Relaxed structures from a DFT study of SiH3SiH2SiH2 adsorbed on Si-terminated CoSi2(111) precovered with 3.6 CO per nm²

They can include metastable forms and reference structures, such as a clean host or a free molecule. Learned potentials proposed many of the starting structures, and made any amorphous part.

A slab (C4Co36H7O4Si75), relaxed in rev-vdW-DF2 with the first 54 atoms held:
126
Lattice="11.3475 0 0 -5.6737 9.8272 0 0 0 30" pbc="T T F"
Si 0 2.184 6
Si 3.783 2.184 6
Si 7.565 2.184 6
Si -1.891 5.46 6
Si 1.891 5.46 6
Si 5.674 5.46 6
Si -3.782 8.735 6
Si 0 8.735 6
Si 3.783 8.735 6
Co 1.891 1.092 6.772
Co 5.674 1.092 6.772
Co 9.456 1.092 6.772
Co 0 4.368 6.772
Co 3.783 4.368 6.772
Co 7.565 4.368 6.772
Co -1.891 7.643 6.772
Co 1.891 7.643 6.772
Co 5.674 7.643 6.772
Si 0 0 7.544
Si 3.783 0 7.544
Si 7.565 0 7.544
Si -1.891 3.276 7.544
Si 1.891 3.276 7.544
Si 5.674 3.276 7.544
Si -3.783 6.552 7.544
Si 0 6.552 7.544
Si 3.783 6.552 7.544
Si 1.891 1.092 9.088
Si 5.674 1.092 9.088
Si 9.456 1.092 9.088
Si 0 4.368 9.088
Si 3.783 4.368 9.088
Si 7.565 4.368 9.088
Si -1.891 7.643 9.088
Si 1.891 7.643 9.088
Si 5.674 7.643 9.088
Co 0 0 9.861
Co 3.783 0 9.861
Co 7.565 0 9.861
Co -1.891 3.276 9.861
Co 1.891 3.276 9.861
Co 5.674 3.276 9.861
Co -3.783 6.552 9.861
Co 0 6.552 9.861
Co 3.783 6.552 9.861
Si 0 2.184 10.633
Si 3.783 2.184 10.633
Si 7.565 2.184 10.633
Si -1.891 5.46 10.633
Si 1.891 5.46 10.633
Si 5.674 5.46 10.633
Si -3.782 8.735 10.633
Si 0 8.735 10.633
Si 3.783 8.735 10.633
Si 0.006 0.017 12.172
Si 3.751 0.016 12.171
Si 1.883 3.277 12.15
Si 5.658 3.302 12.166
Si 9.435 3.298 12.168
Si 7.554 6.542 12.164
Si 0.001 6.563 12.158
Si 3.753 6.551 12.156
Si 1.877 9.819 12.178
Co 7.538 2.189 12.928
Co 3.791 8.732 12.943
Co -0.014 2.213 12.951
Co 3.776 2.212 12.972
Co 1.879 5.442 12.994
Co -1.881 5.482 12.995
Co 5.636 5.479 12.995
Co -3.795 8.718 12.998
Co -0.034 8.744 12.966
Si 1.876 1.103 13.695
Si 5.656 1.105 13.71
Si 9.438 1.101 13.675
Si -0.013 4.374 13.711
Si 3.766 4.375 13.73
Si 7.551 4.375 13.68
Si -1.904 7.653 13.733
Si 1.88 7.655 13.675
Si 5.656 7.654 13.718
Si -0.047 2.238 15.22
Si 3.792 2.241 15.247
Si 7.522 2.175 15.198
Si -0.039 8.768 15.24
Si 3.808 8.764 15.216
Si 1.867 5.422 15.263
Si -1.87 5.467 15.275
Si 5.619 5.499 15.266
Si -3.824 8.722 15.28
Co 1.87 1.109 16.009
Co 9.431 1.107 16.002
Co 7.547 4.383 15.981
Co 1.873 7.654 15.983
Co 5.645 1.096 16.142
Co -0.024 4.388 16.389
Co 3.764 4.389 16.381
Co -1.913 7.659 16.381
Co 5.662 7.664 16.378
Si 3.724 0.085 16.603
Si 9.337 3.227 16.647
Si 7.55 6.448 16.645
Si 0.07 6.624 16.635
Si 3.685 6.638 16.621
Si 1.913 9.815 16.602
Si -0.032 0.131 16.665
Si 1.863 3.185 16.652
Si 5.749 3.303 16.711
C -0.094 4.397 18.131
C 3.679 4.532 18.116
C -1.957 7.714 18.123
C 5.778 7.701 18.118
Si 5.659 1.431 18.386
H 5.905 3.065 18.442
H 4.344 1.482 19.119
O -0.134 4.407 19.293
O 3.621 4.622 19.277
O 5.859 7.719 19.278
O -1.985 7.759 19.286
H 3.128 7.974 19.435
H 8.579 1.635 19.661
H 0.766 7.671 19.9
Si 7.309 0.926 20.003
Si 1.991 8.434 20.278
H 6.769 1.495 21.279
H 2.303 8.19 21.718

A slab (C4Co36H7O4Si75), relaxed in rev-vdW-DF2 with the first 54 atoms held:
126
Lattice="11.3475 0 0 -5.6737 9.8272 0 0 0 30" pbc="T T F"
Si 0 2.184 6
Si 3.783 2.184 6
Si 7.565 2.184 6
Si -1.891 5.46 6
Si 1.891 5.46 6
Si 5.674 5.46 6
Si -3.782 8.735 6
Si 0 8.735 6
Si 3.783 8.735 6
Co 1.891 1.092 6.772
Co 5.674 1.092 6.772
Co 9.456 1.092 6.772
Co 0 4.368 6.772
Co 3.783 4.368 6.772
Co 7.565 4.368 6.772
Co -1.891 7.643 6.772
Co 1.891 7.643 6.772
Co 5.674 7.643 6.772
Si 0 0 7.544
Si 3.783 0 7.544
Si 7.565 0 7.544
Si -1.891 3.276 7.544
Si 1.891 3.276 7.544
Si 5.674 3.276 7.544
Si -3.783 6.552 7.544
Si 0 6.552 7.544
Si 3.783 6.552 7.544
Si 1.891 1.092 9.088
Si 5.674 1.092 9.088
Si 9.456 1.092 9.088
Si 0 4.368 9.088
Si 3.783 4.368 9.088
Si 7.565 4.368 9.088
Si -1.891 7.643 9.088
Si 1.891 7.643 9.088
Si 5.674 7.643 9.088
Co 0 0 9.861
Co 3.783 0 9.861
Co 7.565 0 9.861
Co -1.891 3.276 9.861
Co 1.891 3.276 9.861
Co 5.674 3.276 9.861
Co -3.783 6.552 9.861
Co 0 6.552 9.861
Co 3.783 6.552 9.861
Si 0 2.184 10.633
Si 3.783 2.184 10.633
Si 7.565 2.184 10.633
Si -1.891 5.46 10.633
Si 1.891 5.46 10.633
Si 5.674 5.46 10.633
Si -3.782 8.735 10.633
Si 0 8.735 10.633
Si 3.783 8.735 10.633
Si 3.776 6.556 12.148
Si 7.565 0.01 12.16
Si 11.318 0 12.154
Si 1.897 3.291 12.171
Si 5.642 3.29 12.173
Si 9.442 3.264 12.179
Si -3.797 6.577 12.162
Si -0.017 6.575 12.168
Si -1.903 9.819 12.165
Co 0.006 2.179 12.947
Co -1.912 5.466 12.918
Co 3.769 2.168 13.001
Co 7.53 2.189 12.968
Co 1.883 5.49 12.952
Co 5.666 5.486 12.969
Co 3.768 8.72 13.001
Co -3.819 8.756 12.995
Co 0.008 8.756 12.999
Si 1.873 1.102 13.719
Si 5.66 1.102 13.737
Si 9.442 1.104 13.686
Si -0.014 4.378 13.668
Si 3.768 4.378 13.697
Si 7.549 4.378 13.702
Si -1.908 7.649 13.682
Si 1.878 7.65 13.713
Si 5.655 7.65 13.714
Si 0.018 2.21 15.218
Si 7.515 2.221 15.246
Si -1.924 5.443 15.179
Si 1.851 5.518 15.221
Si 5.677 5.512 15.243
Si 3.74 2.177 15.285
Si 0.018 8.742 15.277
Si 3.754 8.699 15.274
Si -3.858 8.757 15.268
Co 9.431 1.114 15.998
Co -0.02 4.387 15.991
Co 3.762 4.385 16.017
Co -1.921 7.653 15.994
Co 7.54 4.386 16.122
Co 1.867 1.11 16.38
Co 5.64 1.103 16.379
Co 1.861 7.665 16.398
Co 5.646 7.665 16.401
Si 7.628 0.078 16.644
Si 11.235 0.081 16.633
Si -1.868 3.284 16.611
Si 5.626 3.367 16.631
Si -0.118 6.505 16.639
Si -3.719 6.553 16.633
Si -1.928 9.733 16.616
Si 1.859 3.406 16.656
Si 3.755 6.463 16.664
C 5.529 1.03 18.121
C 1.882 1.157 18.124
C 1.799 7.665 18.141
C 5.67 7.755 18.143
Si 7.618 4.305 18.487
H 7.409 2.904 19.006
H 6.504 5.094 19.13
H -1.032 6.049 19.127
O 5.447 0.961 19.279
O 1.888 1.177 19.286
O 1.765 7.667 19.303
O 5.675 7.829 19.303
Si -1.814 4.931 19.756
H -0.894 3.76 19.905
H -3.472 6.897 21.575
Si -2.679 5.655 21.817
H 7.769 4.603 22.378
H -1.589 5.942 22.795

A slab (C4Co36H7O4Si75), relaxed in rev-vdW-DF2 with the first 54 atoms held:
126
Lattice="11.3475 0 0 -5.6737 9.8272 0 0 0 30" pbc="T T F"
Si 0 2.184 6
Si 3.783 2.184 6
Si 7.565 2.184 6
Si -1.891 5.46 6
Si 1.891 5.46 6
Si 5.674 5.46 6
Si -3.782 8.735 6
Si 0 8.735 6
Si 3.783 8.735 6
Co 1.891 1.092 6.772
Co 5.674 1.092 6.772
Co 9.456 1.092 6.772
Co 0 4.368 6.772
Co 3.783 4.368 6.772
Co 7.565 4.368 6.772
Co -1.891 7.643 6.772
Co 1.891 7.643 6.772
Co 5.674 7.643 6.772
Si 0 0 7.544
Si 3.783 0 7.544
Si 7.565 0 7.544
Si -1.891 3.276 7.544
Si 1.891 3.276 7.544
Si 5.674 3.276 7.544
Si -3.783 6.552 7.544
Si 0 6.552 7.544
Si 3.783 6.552 7.544
Si 1.891 1.092 9.088
Si 5.674 1.092 9.088
Si 9.456 1.092 9.088
Si 0 4.368 9.088
Si 3.783 4.368 9.088
Si 7.565 4.368 9.088
Si -1.891 7.643 9.088
Si 1.891 7.643 9.088
Si 5.674 7.643 9.088
Co 0 0 9.861
Co 3.783 0 9.861
Co 7.565 0 9.861
Co -1.891 3.276 9.861
Co 1.891 3.276 9.861
Co 5.674 3.276 9.861
Co -3.783 6.552 9.861
Co 0 6.552 9.861
Co 3.783 6.552 9.861
Si 0 2.184 10.633
Si 3.783 2.184 10.633
Si 7.565 2.184 10.633
Si -1.891 5.46 10.633
Si 1.891 5.46 10.633
Si 5.674 5.46 10.633
Si -3.782 8.735 10.633
Si 0 8.735 10.633
Si 3.783 8.735 10.633
Si 0.001 0 12.16
Si 3.772 0.026 12.155
Si 7.531 0.022 12.178
Si -1.899 3.293 12.18
Si 1.883 3.279 12.152
Si 5.647 3.275 12.163
Si -0.018 6.545 12.174
Si 3.783 6.548 12.163
Si 7.538 6.565 12.167
Co 0.006 2.18 12.949
Co 1.896 5.451 12.944
Co 3.768 8.743 12.901
Co 3.759 2.203 13.025
Co 7.54 2.216 12.975
Co 5.659 5.445 12.996
Co -1.928 5.48 13.002
Co -0.035 8.739 12.96
Co -3.777 8.755 12.994
Si 1.877 1.105 13.713
Si 5.659 1.099 13.719
Si 9.439 1.101 13.674
Si -0.012 4.372 13.688
Si 3.766 4.379 13.733
Si 1.877 7.648 13.665
Si -1.908 7.658 13.726
Si 5.652 7.655 13.678
Si 7.543 4.379 13.761
Si 3.746 8.754 15.147
Si -0.002 2.144 15.217
Si 1.911 5.465 15.209
Si -0.016 8.711 15.236
Si 3.73 2.229 15.299
Si 7.546 2.207 15.262
Si -1.922 5.482 15.286
Si 5.619 5.466 15.27
Si -3.819 8.784 15.263
Co 9.425 1.102 16.001
Co -0.021 4.372 16.005
Co 1.867 7.64 15.99
Co 5.644 7.662 16
Co 5.645 1.075 16.115
Co 1.871 1.096 16.39
Co 3.761 4.385 16.37
Co 7.541 4.392 16.359
Co -1.914 7.646 16.386
Si 3.8 0.021 16.58
Si -1.819 3.225 16.637
Si 1.776 3.333 16.645
Si 0.08 6.501 16.649
Si 7.449 6.63 16.625
Si 3.752 6.689 16.648
Si 1.922 9.785 16.608
Si 5.655 3.239 16.721
Si 5.529 9.785 16.67
C 1.745 1.043 18.128
C 7.714 4.537 18.089
C 3.647 4.565 18.102
C -1.853 7.641 18.127
Si 5.721 1.327 18.369
H 5.697 2.966 18.459
H 4.46 1.174 19.176
O 7.808 4.632 19.247
O 1.671 1.017 19.289
O 3.582 4.653 19.262
O -1.814 7.665 19.29
H 3.613 8.249 19.253
H 8.668 1.833 19.498
Si 7.498 0.998 19.903
H 1.323 7.655 19.865
Si 2.467 8.568 20.157
H 6.949 1.516 21.198
H 2.894 8.389 21.578

A slab (C4Co36H7O4Si75), relaxed in rev-vdW-DF2 with the first 54 atoms held:
126
Lattice="11.3475 0 0 -5.6737 9.8272 0 0 0 30" pbc="T T F"
Si 0 2.184 6
Si 3.783 2.184 6
Si 7.565 2.184 6
Si -1.891 5.46 6
Si 1.891 5.46 6
Si 5.674 5.46 6
Si -3.782 8.735 6
Si 0 8.735 6
Si 3.783 8.735 6
Co 1.891 1.092 6.772
Co 5.674 1.092 6.772
Co 9.456 1.092 6.772
Co 0 4.368 6.772
Co 3.783 4.368 6.772
Co 7.565 4.368 6.772
Co -1.891 7.643 6.772
Co 1.891 7.643 6.772
Co 5.674 7.643 6.772
Si 0 0 7.544
Si 3.783 0 7.544
Si 7.565 0 7.544
Si -1.891 3.276 7.544
Si 1.891 3.276 7.544
Si 5.674 3.276 7.544
Si -3.783 6.552 7.544
Si 0 6.552 7.544
Si 3.783 6.552 7.544
Si 1.891 1.092 9.088
Si 5.674 1.092 9.088
Si 9.456 1.092 9.088
Si 0 4.368 9.088
Si 3.783 4.368 9.088
Si 7.565 4.368 9.088
Si -1.891 7.643 9.088
Si 1.891 7.643 9.088
Si 5.674 7.643 9.088
Co 0 0 9.861
Co 3.783 0 9.861
Co 7.565 0 9.861
Co -1.891 3.276 9.861
Co 1.891 3.276 9.861
Co 5.674 3.276 9.861
Co -3.783 6.552 9.861
Co 0 6.552 9.861
Co 3.783 6.552 9.861
Si 0 2.184 10.633
Si 3.783 2.184 10.633
Si 7.565 2.184 10.633
Si -1.891 5.46 10.633
Si 1.891 5.46 10.633
Si 5.674 5.46 10.633
Si -3.782 8.735 10.633
Si 0 8.735 10.633
Si 3.783 8.735 10.633
Si -0.004 0.026 12.169
Si 1.901 3.265 12.164
Si 5.651 3.283 12.18
Si 9.446 3.259 12.178
Si 3.762 6.542 12.169
Si -3.777 6.561 12.179
Si -0.011 6.576 12.163
Si -1.92 9.824 12.167
Si 1.898 9.824 12.17
Co -1.875 5.454 12.938
Co 1.855 5.456 12.936
Co 3.797 8.726 12.939
Co -0.009 8.761 12.937
Co 0.014 2.202 12.994
Co 3.776 2.158 13
Co 7.538 2.172 12.957
Co 5.666 5.478 12.956
Co -3.814 8.75 12.992
Si 5.664 1.094 13.744
Si 9.444 1.093 13.687
Si -0.011 4.377 13.723
Si 3.765 4.375 13.665
Si 7.559 4.372 13.668
Si -1.899 7.646 13.683
Si 1.882 7.649 13.675
Si 5.659 7.641 13.737
Si 1.884 1.099 13.764
Si -1.866 5.445 15.223
Si 1.82 5.478 15.211
Si 3.786 8.703 15.21
Si 0.004 8.766 15.203
Si -0.006 2.24 15.275
Si 3.813 2.183 15.299
Si 7.479 2.185 15.255
Si 5.651 5.487 15.264
Si -3.841 8.737 15.271
Co 3.739 4.395 15.938
Co 9.431 1.106 15.988
Co 7.557 4.386 15.95
Co -1.909 7.648 15.99
Co 1.869 7.654 16.001
Co 5.656 1.075 16.32
Co 5.659 7.666 16.346
Co 1.871 1.105 16.363
Co -0.03 4.38 16.362
Si 11.227 0.071 16.622
Si 9.328 3.244 16.637
Si 1.961 3.36 16.627
Si -3.714 6.494 16.639
Si 3.679 6.514 16.642
Si -1.911 9.726 16.613
Si 1.974 9.779 16.632
Si -0.019 6.664 16.657
Si 5.654 3.396 16.81
C 5.707 0.871 18.051
C 1.874 1.126 18.114
C -0.045 4.34 18.105
C 5.732 7.788 18.089
Si 5.485 3.91 19.108
H 5.157 5.368 19.133
O 5.731 0.706 19.205
O 5.792 7.913 19.244
O 1.876 1.137 19.276
O -0.04 4.301 19.267
H 8.429 2.754 19.359
H -2.605 6.362 19.481
H 4.321 3.188 19.716
Si 7.512 3.542 20.254
Si -2.894 5.633 20.759
H 7.289 2.747 21.502
H -1.632 5.518 21.544
H 7.456 6.429 21.535

A slab (C4Co36H7O4Si75), relaxed in rev-vdW-DF2 with the first 54 atoms held:
126
Lattice="11.3475 0 0 -5.6737 9.8272 0 0 0 30" pbc="T T F"
Si 0 2.184 6
Si 3.783 2.184 6
Si 7.565 2.184 6
Si -1.891 5.46 6
Si 1.891 5.46 6
Si 5.674 5.46 6
Si -3.782 8.735 6
Si 0 8.735 6
Si 3.783 8.735 6
Co 1.891 1.092 6.772
Co 5.674 1.092 6.772
Co 9.456 1.092 6.772
Co 0 4.368 6.772
Co 3.783 4.368 6.772
Co 7.565 4.368 6.772
Co -1.891 7.643 6.772
Co 1.891 7.643 6.772
Co 5.674 7.643 6.772
Si 0 0 7.544
Si 3.783 0 7.544
Si 7.565 0 7.544
Si -1.891 3.276 7.544
Si 1.891 3.276 7.544
Si 5.674 3.276 7.544
Si -3.783 6.552 7.544
Si 0 6.552 7.544
Si 3.783 6.552 7.544
Si 1.891 1.092 9.088
Si 5.674 1.092 9.088
Si 9.456 1.092 9.088
Si 0 4.368 9.088
Si 3.783 4.368 9.088
Si 7.565 4.368 9.088
Si -1.891 7.643 9.088
Si 1.891 7.643 9.088
Si 5.674 7.643 9.088
Co 0 0 9.861
Co 3.783 0 9.861
Co 7.565 0 9.861
Co -1.891 3.276 9.861
Co 1.891 3.276 9.861
Co 5.674 3.276 9.861
Co -3.783 6.552 9.861
Co 0 6.552 9.861
Co 3.783 6.552 9.861
Si 0 2.184 10.633
Si 3.783 2.184 10.633
Si 7.565 2.184 10.633
Si -1.891 5.46 10.633
Si 1.891 5.46 10.633
Si 5.674 5.46 10.633
Si -3.782 8.735 10.633
Si 0 8.735 10.633
Si 3.783 8.735 10.633
Si 3.76 0.003 12.15
Si 1.876 3.287 12.143
Si 0.005 0.013 12.173
Si 7.541 0.012 12.184
Si -1.889 3.295 12.167
Si 5.648 3.282 12.168
Si 3.776 6.539 12.179
Si -3.776 6.569 12.17
Si -0.034 6.55 12.155
Co 3.747 2.184 12.949
Co 1.858 5.456 12.947
Co 3.781 8.736 12.917
Co 0.011 2.204 12.995
Co 7.552 2.215 12.95
Co 5.686 5.463 12.97
Co -0.04 8.731 12.952
Co -3.782 8.75 13.031
Co -1.901 5.466 13.064
Si 1.882 1.103 13.717
Si 5.654 1.102 13.68
Si 9.442 1.095 13.668
Si -0.004 4.373 13.72
Si 3.768 4.378 13.684
Si 7.549 4.373 13.736
Si 5.657 7.649 13.717
Si -1.905 7.655 13.739
Si 1.875 7.655 13.668
Si 3.728 2.183 15.212
Si 7.512 2.205 15.228
Si 5.651 5.445 15.249
Si 1.847 5.466 15.21
Si -0.041 8.748 15.224
Si 3.745 8.726 15.186
Si 0.03 2.207 15.271
Si -1.888 5.467 15.34
Si -3.789 8.79 15.314
Co 5.639 1.109 16.003
Co 9.434 1.097 15.975
Co 3.756 4.386 16.011
Co 1.862 7.663 15.989
Co 5.645 7.653 16.125
Co 1.857 1.11 16.407
Co -0.023 4.378 16.406
Co 7.546 4.368 16.382
Co -1.926 7.652 16.422
Si 7.541 0.013 16.61
Si 11.221 -0.001 16.627
Si 9.438 3.166 16.617
Si 3.707 6.554 16.618
Si 7.478 6.577 16.613
Si 3.85 0.075 16.686
Si 5.553 3.234 16.665
Si 1.966 3.35 16.667
Si 0.083 6.624 16.671
C 1.798 1.166 18.149
C 7.627 4.221 18.12
C -0.074 4.374 18.15
C -1.875 7.615 18.166
Si 5.571 7.538 18.488
H 5.885 6.15 18.987
H -4.715 8.386 19.14
H 7.618 0.813 19.171
O 1.768 1.228 19.31
O 7.697 4.118 19.277
O -0.104 4.373 19.312
O -1.836 7.586 19.327
H 2.521 7.183 19.619
H 9.883 1.394 19.82
Si 3.712 8.047 19.89
Si 8.74 0.476 20.106
H 4.271 7.64 21.221
H 8.262 0.693 21.506

A slab (C4Co36H7O4Si75), relaxed in rev-vdW-DF2 with the first 54 atoms held:
126
Lattice="11.3475 0 0 -5.6737 9.8272 0 0 0 30" pbc="T T F"
Si 0 2.184 6
Si 3.783 2.184 6
Si 7.565 2.184 6
Si -1.891 5.46 6
Si 1.891 5.46 6
Si 5.674 5.46 6
Si -3.782 8.735 6
Si 0 8.735 6
Si 3.783 8.735 6
Co 1.891 1.092 6.772
Co 5.674 1.092 6.772
Co 9.456 1.092 6.772
Co 0 4.368 6.772
Co 3.783 4.368 6.772
Co 7.565 4.368 6.772
Co -1.891 7.643 6.772
Co 1.891 7.643 6.772
Co 5.674 7.643 6.772
Si 0 0 7.544
Si 3.783 0 7.544
Si 7.565 0 7.544
Si -1.891 3.276 7.544
Si 1.891 3.276 7.544
Si 5.674 3.276 7.544
Si -3.783 6.552 7.544
Si 0 6.552 7.544
Si 3.783 6.552 7.544
Si 1.891 1.092 9.088
Si 5.674 1.092 9.088
Si 9.456 1.092 9.088
Si 0 4.368 9.088
Si 3.783 4.368 9.088
Si 7.565 4.368 9.088
Si -1.891 7.643 9.088
Si 1.891 7.643 9.088
Si 5.674 7.643 9.088
Co 0 0 9.861
Co 3.783 0 9.861
Co 7.565 0 9.861
Co -1.891 3.276 9.861
Co 1.891 3.276 9.861
Co 5.674 3.276 9.861
Co -3.783 6.552 9.861
Co 0 6.552 9.861
Co 3.783 6.552 9.861
Si 0 2.184 10.633
Si 3.783 2.184 10.633
Si 7.565 2.184 10.633
Si -1.891 5.46 10.633
Si 1.891 5.46 10.633
Si 5.674 5.46 10.633
Si -3.782 8.735 10.633
Si 0 8.735 10.633
Si 3.783 8.735 10.633
Si 3.78 0.001 12.144
Si 7.532 0.02 12.173
Si 1.892 3.284 12.166
Si 5.647 3.272 12.154
Si 9.441 3.284 12.181
Si -3.792 6.575 12.154
Si -0.035 6.57 12.173
Si 3.783 6.551 12.168
Si 5.669 9.823 12.168
Co 0.007 2.181 12.947
Co 1.876 5.478 12.919
Co 5.681 5.455 12.95
Co 3.761 8.739 12.92
Co 3.769 2.169 13.001
Co 7.528 2.205 13.002
Co -1.928 5.48 13.004
Co -3.775 8.752 13.001
Co -0.026 8.75 13.03
Si 1.877 1.099 13.708
Si 5.654 1.103 13.738
Si 9.444 1.099 13.679
Si -0.011 4.376 13.684
Si 3.765 4.381 13.676
Si 7.544 4.379 13.729
Si 1.881 7.649 13.704
Si -1.91 7.654 13.739
Si 5.654 7.651 13.677
Si 0.03 2.172 15.224
Si 1.885 5.495 15.181
Si 5.668 5.462 15.213
Si 3.748 8.718 15.183
Si 3.733 2.201 15.27
Si 7.525 2.22 15.288
Si -1.945 5.472 15.291
Si 0.001 8.734 15.306
Si -3.817 8.761 15.269
Co 9.438 1.105 15.988
Co -0.019 4.379 15.997
Co 3.757 4.385 16
Co 5.648 7.655 16.005
Co 1.874 7.655 16.138
Co 1.869 1.102 16.384
Co 5.655 1.11 16.407
Co 7.55 4.372 16.394
Co -1.917 7.648 16.409
Si 3.761 0.012 16.596
Si 7.652 0 16.641
Si -1.799 3.223 16.641
Si 0.044 6.481 16.642
Si 3.796 6.545 16.617
Si 5.551 9.789 16.637
Si 1.865 3.406 16.659
Si 5.562 3.361 16.658
Si 7.435 6.599 16.668
C 1.8 1.125 18.127
C 7.717 4.244 18.127
C 5.7 1.174 18.151
C -1.94 7.594 18.153
Si 1.922 7.516 18.51
H 1.762 6.095 19.003
H 0.757 8.25 19.117
H 4.49 9.42 19.126
O 1.771 1.126 19.289
O 5.712 1.228 19.311
O 7.807 4.167 19.284
H 5.018 5.355 19.294
O -1.972 7.57 19.314
Si 3.793 8.263 19.78
H 6.712 6.998 19.853
Si 5.331 6.527 20.17
H 3.231 8.756 21.079
H 5.272 6.081 21.594

A slab (C4Co36O4Si72), relaxed in rev-vdW-DF2 with the first 54 atoms held:
116
Lattice="11.3475 0 0 -5.6737 9.8272 0 0 0 30" pbc="T T F"
Si 0 2.184 6
Si 3.783 2.184 6
Si 7.565 2.184 6
Si -1.891 5.46 6
Si 1.891 5.46 6
Si 5.674 5.46 6
Si -3.782 8.735 6
Si 0 8.735 6
Si 3.783 8.735 6
Co 1.891 1.092 6.772
Co 5.674 1.092 6.772
Co 9.456 1.092 6.772
Co 0 4.368 6.772
Co 3.783 4.368 6.772
Co 7.565 4.368 6.772
Co -1.891 7.643 6.772
Co 1.891 7.643 6.772
Co 5.674 7.643 6.772
Si 0 0 7.544
Si 3.783 0 7.544
Si 7.565 0 7.544
Si -1.891 3.276 7.544
Si 1.891 3.276 7.544
Si 5.674 3.276 7.544
Si -3.783 6.552 7.544
Si 0 6.552 7.544
Si 3.783 6.552 7.544
Si 1.891 1.092 9.088
Si 5.674 1.092 9.088
Si 9.456 1.092 9.088
Si 0 4.368 9.088
Si 3.783 4.368 9.088
Si 7.565 4.368 9.088
Si -1.891 7.643 9.088
Si 1.891 7.643 9.088
Si 5.674 7.643 9.088
Co 0 0 9.861
Co 3.783 0 9.861
Co 7.565 0 9.861
Co -1.891 3.276 9.861
Co 1.891 3.276 9.861
Co 5.674 3.276 9.861
Co -3.783 6.552 9.861
Co 0 6.552 9.861
Co 3.783 6.552 9.861
Si 0 2.184 10.633
Si 3.783 2.184 10.633
Si 7.565 2.184 10.633
Si -1.891 5.46 10.633
Si 1.891 5.46 10.633
Si 5.674 5.46 10.633
Si -3.782 8.735 10.633
Si 0 8.735 10.633
Si 3.783 8.735 10.633
Si 3.771 0.022 12.162
Si 7.537 0.017 12.182
Si -1.889 3.297 12.178
Si 1.877 3.284 12.151
Si 5.649 3.276 12.161
Si -0.017 6.54 12.178
Si 3.786 6.55 12.167
Si 7.539 6.567 12.173
Si -5.67 9.826 12.167
Co 0.008 2.182 12.948
Co 7.553 2.216 12.949
Co 1.897 5.455 12.948
Co -0.033 8.731 12.949
Co 3.772 8.742 12.91
Co 3.749 2.204 12.992
Co 5.662 5.444 12.997
Co -1.925 5.48 13
Co -3.775 8.754 12.996
Si 1.875 1.104 13.723
Si 5.66 1.101 13.685
Si 9.444 1.101 13.676
Si -0.009 4.374 13.694
Si 3.765 4.377 13.723
Si 7.548 4.376 13.748
Si -1.906 7.656 13.748
Si 1.878 7.651 13.676
Si 5.655 7.655 13.693
Si 0 2.155 15.22
Si 7.569 2.208 15.231
Si 1.917 5.475 15.22
Si -0.017 8.723 15.23
Si 3.735 8.764 15.171
Si 3.717 2.224 15.266
Si 5.618 5.446 15.28
Si -1.924 5.481 15.292
Si -3.799 8.793 15.279
Co 5.652 1.107 15.992
Co 9.434 1.109 16.002
Co -0.02 4.38 16.006
Co 1.866 7.655 16.002
Co 5.646 7.66 16.005
Co 1.871 1.103 16.371
Co 3.764 4.381 16.372
Co 7.543 4.387 16.363
Co -1.917 7.657 16.363
Si 7.554 0.007 16.642
Si 3.856 0.062 16.63
Si 5.659 3.184 16.633
Si 1.779 3.341 16.648
Si 7.452 6.62 16.619
Si -1.82 3.229 16.652
Si 0.077 6.515 16.652
Si 3.749 6.688 16.67
Si 5.539 9.79 16.669
C 1.842 1.054 18.116
C 3.783 4.43 18.117
C 7.597 4.397 18.11
C -1.889 7.626 18.11
O 1.835 1.029 19.278
O 3.796 4.448 19.279
O 7.623 4.412 19.271
O -1.881 7.613 19.271
